- Cu2O(100) with 5.6 bridging OH per nm² (a model of copper's native oxide), full inhibitor layer of ethanol (bound by EtOH + OH* → C2H5O* + H2O), 1.43 nm² cell, 5.6 molecules per nm²: r2SCAN+rVV10 slab HOMO energy vs. vacuum -3.66 eV, conduction band minimum of the slab relative to vacuum -2.52 eV
- loss of H from cyclo[C(C(C)(CH3))CHCHC(CH2)CHCH]* to the surface, giving cyclo[C(C(C)(CH3))CHCHC(CH)CHCH]* + H*, on Ru(10-11): harmonic transition-state theory on optB88-vdW//rev-vdW-DF2 (remark: the same calculation in rev-vdW-DF2 missed its lab check on barriers) decadic logarithm of the forward rate coefficient in s⁻¹ at 200 °C 7.7, decadic logarithm of the forward rate coefficient in s⁻¹ at 300 °C 8.6, decadic logarithm of the forward rate coefficient in s⁻¹ at 400 °C 9.3, log10 of the reverse rate constant in s⁻¹ at 300 °C, per site at unit coverages 8.2
- Si dangling bond (backed by two Ge and one O) with B in place of the Si near the interface of HfO2/SiO2 on Si0.75Ge0.25(001) strained to Si, 0.4-Å depth in Si0.75Ge0.25 relative to interface 4, where the lower (001) face of Si0.75Ge0.25 meets SiO2: hybrid DFT (HSE06) (remark: one site in one model) net spin moment of the cell at charge 0 0.00 μ_B, nearest-neighbour distance of the B atom (B–O), q = 0 1.334 angstrom, IAO atomic charge of B for the defect in charge state 0 0.08 e
- reaction Si(OH)F2-OSiH3 + CH3COOH (aq, Si-O cleavage, SiO2 cluster model), with 3 extra explicit water molecules and 1 M etchant, via an associative route: ωB97M-V/C-PCM//B3LYP-D4 (remark: this method missed its lab check; in ωB97M-V/SMD it lies below a neighboring minimum, so is no barrier from that side) ΔG of TS1 for Si-O bond formation at 25 °C with respect to the separate reactants 36.2 kJ/mol
- bare TiN(100) vs. a-SiO2, σ(OH) = 4.1 nm⁻², initial uptake of tricarbonyl(trimethylenemethane)ruthenium after the inhibitor butanethiol (100 Pa; a layer with a one-molecule gap in each cell wherever it stays), partial pressure of the precursor: 10 Pa: transition-state theory on r2SCAN+rVV10 (no better than guessing on published processes) (remark: this method missed its lab check on sticking probabilities; first steps on ideal surfaces, not a film's selectivity; one patch of a glass that a learned potential made; the reference surface relaxed to a lower form; the slab has a lower form; this approach missed its lab check on selectivity; uptake on TiN(100) is rough) log₁₀ of the uptake-rate ratio of TiN(100) to SiO2 at 150 °C -25.1
- pseudomorphic Au overlayer on Zn(0001), 1 ML coverage: r2SCAN+rVV10 Φ 4.94 eV, min. distance, first deposited layer to substrate zinc atoms 2.82 angstrom, Bader atomic charge averaged over the first layer -0.09 e, magnitude of the Hirshfeld spin population N↑ − N↓ per atom in the top layer 0.00 μ_B, d-band centre of the outermost atomic layer, referenced to the Fermi energy -4.46 eV
- ferroelectric LiTaO3 (space group R3c), interstitial As: DD-RSH-CAM (remark: a lower state may be missing; this method missed its lab check) most positive stable charge state 5 e, lowest stable charge state -3 e
- OH on F-precovered Mo(110) (7.1 F/nm²), in-plane cell area 1.12 nm²: optB88-vdW//rev-vdW-DF2 (remark: the same calculation in rev-vdW-DF2 missed its lab check on clean surfaces) E_form using H2O gas and H2 gas as references -1.24 eV, adsorption energy difference from the bare surface (positive if weaker) 0.23 eV
- hydroxylated α-quartz SiO2(0001) (9.7 geminal silanols/nm²), etch step (*O)2Si(OH)2 + H3PO4(g) → (*O)Si(OH)2(OPO(OH)2) + *OH (H3PO4 breaking the Si-O back bond), simulation cell of 1.44 nm²: rev-vdW-DF2//r2SCAN+rVV10 (remark: not checked against measurements) adsorption energy ΔE_ads of the unreacted species (more negative = more strongly bound) -0.96 eV, E(product) − E(separated reactants) 0.14 eV, E(product) − E(separated reactants) at the best site found -0.39 eV
- neutral Pd atom interacting with a second neutral Pd atom in vacuum, lowest state identified, atoms colliding head-on, vs. initial relative kinetic energy: scalar-relativistic MP2 (remark: not checked against measurements) distance of closest approach at 1 eV 1.944 angstrom, distance of closest approach at 3 eV 1.831 angstrom, distance of closest approach at 10 eV 1.642 angstrom, distance of closest approach at 30 eV 1.432 angstrom, distance of closest approach at 100 eV 1.169 angstrom, distance of closest approach at 300 eV 0.927 angstrom
- CH3C(CH3)NCCH2 adsorbed on Si-terminated NiSi2(111): rev-vdW-DF2 minimum bond length from adsorbed-species carbon to surface silicon 1.94 angstrom, minimum bond length from adsorbed-species carbon to surface nickel 2.04 angstrom, minimum bond length from adsorbed-species nitrogen to surface silicon 1.89 angstrom, max. C-C bond length (adsorbate) 1.52 angstrom, d_max(C-N) within the adsorbate 1.46 angstrom
- an isolated pair of neutral C and Co atoms, lowest electronic state found, head-on collision, by centre-of-mass energy: scalar-relativistic CCSD(T) (remark: not checked against measurements) distance of closest approach at 1 eV 1.190 angstrom, distance of closest approach at 3 eV 1.139 angstrom, distance of closest approach at 10 eV 1.026 angstrom, distance of closest approach at 30 eV 0.873 angstrom, distance of closest approach at 100 eV 0.687 angstrom, distance of closest approach at 300 eV 0.521 angstrom